First-principles data

We ran HISS on an ordinary Si-N bond near the interface of Si$_{3}$N$_{4}$ with Si(001) (1.8 Å into the amorphous Si3N4 from interface 1, total charge 0, reaction: among the atoms of Si-N + H2, a step that breaks H-H and forms Si-H, Si-H and N-H) (remark: one path at one site in one model; a more direct path may be much lower; not checked against measurements) and found that its relative energy of the transition state (zero: separated neutral site and H$_{2}$ gas molecule) is 1.98 eV.
When a C atom (bonded to 3 H and N; C-N 1.47 Å; one of 6 alike) of intact adsorbed Ti(NMe2)4 on bare (110) face of RuAl (coverage 1.00 per nm²) is calculated with r2SCAN ΔSCF on r2SCAN+rVV10 geometries (remark: not checked against measurements), the core-level C 1s binding-energy shift (relative to C bonded to 3 H and N in gaseous Ti(NMe2)4, a mean over 8 such atoms, after adding the adsorbate-free surface's work function) is -0.66 eV, the initial-state part of the C 1s shift (relative to C bonded to 3 H and N in gaseous Ti(NMe2)4, a mean over 8 such atoms, after adding the adsorbate-free surface's work function) is 1.50 eV and the final-state (screening) part of the C 1s shift (relative to C bonded to 3 H and N in gaseous Ti(NMe2)4, a mean over 8 such atoms, after adding the adsorbate-free surface's work function) is -2.16 eV.
When migration of atomic fluorine into the Al-terminated (001) face of θ-phase CuAl$_{2}$ (1.4 F atoms/nm², from its most stable site on the surface to that up to 2.15 Å deep) is calculated with rev-vdW-DF2 (remark: not checked against measurements; not fully relaxed), the overall energy barrier without zero-point correction is 2.14 eV, the ΔZPE‡ is -0.02 eV and the pre-exponential factor at 300 °C is 2.4e+12 s⁻¹.
When the phosphorus-hydrogen pair (P$_{C}$–H$_{i}$) in 4H-silicon carbide (on the quasi-cubic site of C, net spin 1 μB at charge +1 and 0 μB at charge 0, in a metastable form at charge +1) is calculated with HISS (remark: one charge is never the lowest (negative U); such values missed their lab check), the PL FWHM (0 K, electron capture, initial charge +1) is 0.66 eV.
We ran ωB97M-V//r2SCAN+rVV10 on acetylacetone (enol) adsorbed on β-Si3N4(0001) with 6.0 Cl and 6.0 NH per nm² (coverage 0.67 per nm², intact) (remark: not checked against measurements) and found that its E$_{ad}$ (negative values indicate attraction to the surface) is -0.46 eV.
We ran DD-PBE0 on HSE06 geometries on an iron atom occupying an aluminum lattice site (FeAl) in 2H-aluminum nitride (charge +1, spin 2, about C3v symmetry, nucleus: Al with 4 N at 1.87 to 1.90 Å, 3.14 Å from the atom with the most spin, mean of 6 alike) (remark: the sign means little, as η is near 1) and found that its quadrupole coupling constant C$_{Q}$(²⁷Al) is -2.60 MHz.
When a Zn atom (bonded to 4 O at 1.90 to 2.06 Å) in amorphous indium gallium zinc oxide with an atomic ratio of In:Ga:Zn = 1:4:1 (defect-free, quenched sample 4) is calculated with LAK on r2SCAN geometries (remark: such values missed their lab check; a learned potential made the glass), the ⁶⁷Zn NMR quadrupolar coupling parameter C_Q is 22.0 MHz.
We ran harmonic transition-state theory on r2SCAN+rVV10//rev-vdW-DF2 on the reaction cyclo[C(CHCH2)CHCHCHCH]* → cyclo[C(CCH2)CHCHCHCH]* + H* on Ni-terminated δ-Ni2Si(100) (axes b < a < c) precovered with 15.3 Si per nm² (1.05 nm² cell) (remark: the same calculation in rev-vdW-DF2 missed its lab check on clean surfaces' barriers; the surface itself rearranges; the barrier may be too high, as the path starts above the reactants' lowest state) and found that its log10 of the reverse rate constant in s⁻¹ at 300 °C, per site at unit coverages is 1.0.
When a free-standing 0.78 nm thick (10-11) film of tantalum disilicide (TaSi$_{2}$) (P6$_{2}$22) (20 atomic layers, both faces Si-terminated and cut 0.67 Å above the next Si layer) is calculated with r2SCAN, the DOS at E$_{F}$ is 0.455 states/(eV atom).
When CH$_{3}$CH(CH$_{3}$)OH(ads) → CH$_{3}$CH(CH$_{2}$)OH(ads) + H(ads) on Mo(110) at a PhEt precoverage of 1.7 nm⁻² (1.75 nm² cell, PhEt: ethylbenzene) is calculated with r2SCAN+rVV10//rev-vdW-DF2 (remark: the same calculation in rev-vdW-DF2 missed its lab check on clean surfaces' barriers; the search may have missed a lower arrangement of the layer; the clean surface's cell may differ in width), the ΔΔE_TS (covered − clean, each vs. gas phase) is 0.34 eV.
When a Ga atom (bonded to 4 O; 3.20 Å from the defect) at interstitial H (charge -1; as H on metal; nearest metals Zn at 1.7 Å, Zn at 1.7 Å, Ga at 3.1 Å, Ga at 3.2 Å and Ga at 3.4 Å) in amorphous Ga-Zn oxide (Ga:Zn = 1:1) is calculated with r2SCAN (remark: not checked against measurements; a learned potential made the glass; usually not the lowest form at this charge; without the cell's charged background, about 0.2 eV higher per unit of positive charge; with the core hole its sign may differ), the initial-state contribution to the Ga 1s binding energy shift from the average over Ga atoms in the defect-free film is -0.14 eV and the initial-state Ga 1s core-level binding energy shift relative to the same atom in the defect-free structure is -0.10 eV.
We ran r2SCAN+rVV10 on the reaction Ga(CH3)3(g) + H* → Ga(CH3)2* + CH4(g) (exchange with a surface group; the molecule's C atom bonds to the surface group's H atom, and the rest of the molecule stays on the surface) at a surface N adatom on H-covered InN(0001)-(2×2) surface with N adatoms (1.30 nm² cell) (remark: not checked against measurements) and found that its activation energy referenced to an intermediate is 1.79 eV, its apparent barrier referenced to separated reactants is -0.37 eV and its reverse barrier from an intermediate is 1.73 eV.
When a Ga atom (bonded to 4 O; 3.78 Å from the defect) at interstitial H (charge +1; as a hydroxyl; nearest metals Ga at 2.4 Å, Zn at 2.6 Å, Ga at 2.7 Å, Ga at 2.9 Å and Zn at 3.0 Å) in amorphous indium gallium zinc oxide with an atomic ratio of In:Ga:Zn = 1:3:2 is calculated with r2SCAN (remark: not checked against measurements; a learned potential made the glass; without the cell's charged background, about 0.2 eV higher per unit of positive charge; with the core hole its sign may differ), the initial-state contribution to the Ga 1s binding energy shift from the average over Ga atoms in the defect-free film is -0.17 eV and the initial-state Ga 1s core-level binding energy shift relative to the same atom in the defect-free structure is 0.02 eV.
When rock-salt BaO with 4 Ca for Ba in 16 formula units (one quasi-random cell, stress-free, space group P1, pseudocubic axes a ≤ b ≤ c) is calculated with LDA (remark: not checked against measurements), the unit-cell edge length a is 5.208 Å, the cell parameter along the b axis is 5.249 Å, the lattice parameter c is 5.405 Å, the volume per f.u. is 36.94 Å³ and the maximum deviation of the cell angles from 90° is 0.4 °.
We ran r2SCAN on interstitial I in IrSi (Pnma) (another low site, I takes a site of Si and pushes that atom out, I next to 6 Ir and 3 Si, host Si displaced off the lattice sites, 0.13 Å from the nearest ideal Si site) and found that its smallest ħω of the three localized I modes in a rigid host lattice is 20 meV, its energy quantum of the second-highest of the three localised iodine vibrations with the host held fixed is 23 meV and its highest I vibrational frequency ħω in the rigid-lattice approximation is 24 meV.
We ran PBEsol on an adsorbed Au monomer on fully F-capped Si(111) (one F per topmost Si) (remark: the same calculation in r2SCAN+rVV10 missed its lab check on metal adatoms; the adatom is metastable, as it's lower once it enters or rearranges the surface; an idealized termination) and found that its adatom adsorption energy E$_{ads}$ (gas-phase atom as zero, negative if bound) is -1.465 eV.
We ran r2SCAN on carbon diffusing interstitially in Al1 N1 Ti2 (P6$_{3}$/mmc) (at rest C takes a site of N and pushes that atom out, at the highest saddle for diffusion within the (001) plane, C next to 3 Al and 2 Ti) and found that its minimum C-Al distance is 1.93 Å, its minimum C-Ti distance is 2.24 Å, its distance from C to the nearest ideal Al lattice site is 1.50 Å and its C jump distance is 1.93 Å.
When an F atom (bonded to C) of intact adsorbed CF2 on hydroxylated m-HfO$_{2}$($\bar{1}$11) slab with 2.3 singly coordinated and 2.3 bridge-bonded OH groups per nm² of surface (coverage 0.76 per nm²) is calculated with HSE06 ΔSCF on r2SCAN+rVV10 geometries (remark: not checked against measurements; at best metastable, as a reacted form is lower; a bond of the surface opens), the F 1s core-level shift (CLS) from the line of F bound to C in gas-phase CF$_{2}$ is -4.23 eV.
We ran LAK on r2SCAN geometries on an In atom (bonded to 5 O; 2.85 Å from the defect) at an O vacancy (charge +2; the missing O was bonded to 3 In; nearest metals In at 2.5 Å, In at 2.6 Å, In at 2.9 Å, Ga at 3.1 Å and In at 3.2 Å) in amorphous In-Ga oxide (In:Ga = 3:1) (remark: such values missed their lab check, which had only other elements; a learned potential made the glass; includes a lasting rearrangement of the glass) and found that its ¹¹⁵In quadrupolar coupling constant C_Q is 249 MHz.
When Na/1H-WSe$_{2}$ free-standing monolayer with two adjacent top-face Se monovacancies (one Na atom) (where it lands from above) is calculated with r2SCAN+rVV10, the minimum Na–Se distance is 3.19 Å.
When a single Mo adatom on Cu(100) with 0.25 ML W substituted into the top layer is calculated with PBEsol (remark: the same calculation in r2SCAN+rVV10 missed its lab check on metal adatoms; a lower site may have been missed; the added element's arrangement is assumed; one such structure, met by chance), the ΔE$_{ads}$ relative to the free atom, after incorporation into or rearrangement of the surface is -7.232 eV.
When the band of the Si-O stretch of OH bonded to Hf and Si (one mode per cell) at the reacting site after the step O-Hf(NEtMe)(OH)2* + H2O → O-Hf(OH)3* + HNEtMe (earlier: Hf(NEtMe)4 binds at O-H and loses NEtMe as HNEtMe, then H2O replaces the grafted group's NEtMe with OH, releasing HNEtMe (twice)) on α-cristobalite SiO2(101) with 4.9 single silanols per nm² (1.6 nm² cell) is calculated with PBEsol (remark: such values missed their lab check in r2SCAN+rVV10; the product may have lower forms), the harmonic vibrational wavenumber ν̃ is 829 cm-1.
We ran r2SCAN+rVV10 on beryllium-doped Hf$_{0.5}$Zr$_{0.5}$O$_{2}$ in the polar Pca2_1 phase, Be on 3.12% of cation sites with compensating V_O on 1.56% of O sites (clamped to the polar phase's (111) plane at +2% biaxial strain, in its own lowest orientation, one quasi-random Zr16Hf15BeO63 cell) and found that its V per cation is 34.27 Å³ and its in-plane film stress, averaged over the two in-plane directions (tensile > 0) is 5.9 GPa.
We ran PBEsol on Sn at the (11$\bar{2}$4)[1$\bar{1}$00] symmetric tilt grain boundary of hcp Ru (one solute atom per 0.65 nm²) (remark: the same calculation in r2SCAN missed its lab check) and found that its lowest segregation energy, referenced to a substitutional site in bulk Ru (negative values favour segregation) is -1.18 eV.
When monoclinic (P21/c) Hf0.5Zr0.5O2 with Al on 6.25% of the cation sites and compensating vacancies on 1.56% of the O sites (clamped to the polar phase's (001) plane at +1% biaxial strain, in its own lowest orientation, one quasi-random Hf15Zr15Al2O63 cell) is calculated with LDA (remark: not checked against measurements), the energy relative to the polar orthorhombic Pca2_1 film is -35.7 meV per formula unit.
We ran RPBE//rev-vdW-DF2 on the reaction CC(O)CC(O)O* → OC(O)CCO* + C* on Ir(100) and found that its E$_{TS}$ − E$_{IS}$, with the adsorbed reactant as initial state is 1.00 eV.
When the carbon-hafnium pair (CO–HfZr) in monoclinic zirconia (P2$_{1}$/c) (charge +1, spin 1/2, on the O site with 3 Zr at a mean 2.09 Å, about C1 symmetry, nucleus: O with 3 Zr at 2.05 to 2.15 Å, 2.75 Å from the atom with the most spin) is calculated with HSE06, the ¹⁷O Fermi contact term is -6.99 MHz, the axial component of the ¹⁷O hyperfine tensor, (A∥ − A$_{iso}$)/2 is -3.81 MHz, the net spin within the atom's Voronoi cell is 0.030 electrons, the s-orbital spin population in the atom's PAW sphere is 0.001 electrons and the p-projected spin magnetization within the atom's PAW sphere is 0.017 electrons.
When the band of the Ru-C stretch of C bonded to three C and Ru (mixed with the antisymmetric Ru-C stretch of CH bonded to two C and Ru; one mode per cell) at the reacting site after the step O-H* + Ru(EtCp)2 → O-Ru(EtCp)* + EtCpH on hydroxylated α-Al$_{2}$O$_{3}$(0001) surface with 15.3 bridging OH groups per nm² (1.4 nm² cell) is calculated with r2SCAN+rVV10 (remark: such values missed their lab check in r2SCAN+rVV10; the product may have lower forms), the harmonic vibrational wavenumber ν̃ is 448 cm-1 and the vibrational wavenumber in the harmonic approximation with hydrogen exchanged for deuterium is 421 cm-1.
We ran r2SCAN on an H atom (neighbours Zn at 1.71 Å (which has 3 O), Zn at 1.76 Å (4 O), Zn at 1.93 Å (4 O); nearest O at 2.40 and 2.54 Å) at interstitial H (charge -1; as H on metal; nearest metals Zn at 1.7 Å, Zn at 1.8 Å, Zn at 1.9 Å, Zn at 2.4 Å and Ga at 3.1 Å) in amorphous indium gallium zinc oxide with an atomic ratio of In:Ga:Zn = 1:3:6 (remark: such values missed their lab check, which had only other elements; a learned potential made the glass; usually not the lowest form at this charge; includes a lasting rearrangement of the glass) and found that its ²H quadrupole coupling C_Q (eQV_zz/h) is 0.037 MHz and its η (EFG) is 0.84.
When the reaction Sc(NMe2)3* → Sc vacancy + Sc(NMe2)3(g) at a top Sc atom (originally bonded to 6 F) on sixfold-coordinated site on ScF$_{3}$(100) (1.62 nm² cell) is calculated with rev-vdW-DF2//r2SCAN+rVV10 (remark: not checked against measurements; a state may be metastable; includes a rearrangement of the surface; the vacancy's form may be peculiar to r2SCAN+rVV10), the desorption energy of the volatile etch product is 3.73 eV.
We ran rev-vdW-DF2 on atomic I adsorbed on Si-terminated Mo$_{3}$Si(110) precovered with 5.9 I per nm² (1.35 nm² cell) and found that its nearest-neighbour I_ads–Si_surf distance is 2.56 Å and its nearest-neighbour I_ads–Mo_surf distance is 2.85 Å.
When a bilayer of GaSe-type Ga2SeTe (Se-Ga-Ga-Te from the bottom) on ZrSe2 in AbC BaaB stacking (sites lettered from the bottom, anions in capitals, strained to a common lattice) is calculated with HSE06 on r2SCAN+rVV10 geometries (remark: not checked against measurements), the E$_{VBM}$(Γ) − E$_{vac}$ (top side) is -5.322 eV, the VBM weight on layer 1 from the bottom is 0.00 %, the VBM weight on layer 2 from the bottom is 100 %, the E$_{C}$(M) − E$_{vac}$,top is -4.665 eV, the CBM weight on layer 1 from the bottom is 99 % and the CBM weight on layer 2 from the bottom is 1 %.